Simulation summary

Calculations on tetragonal rutile tin dioxide with r²SCAN+rVV10 yield a r2SCAN+rVV10 work of adhesion Wad with Ag(001) of 1.20 J/m², an interface energy with Ag(001) (r2SCAN+rVV10) of 1.61 J/m² and a r2SCAN+rVV10 wetting ratio with Ag(001) of 0.47.